Computed values

At the DD-PBE0 on HSE06 geometries level, an Ir dopant on an Al site in Al1 N1 (charge +1, spin 1/2, about C1 symmetry, nucleus: N with 3 Al at 1.87 to 1.92 Å and 1 Ir at 1.99 Å, 1.99 Å from the atom with the most spin) shows an a_iso(¹⁴N) of 10.1 MHz, a nitrogen-14 anisotropic hyperfine parameter (A∥ − a)/2 of 6.39 MHz, a ¹⁴N nuclear quadrupole coupling constant of 2.63 MHz and a Voronoi spin population of the atom of 0.111 electrons.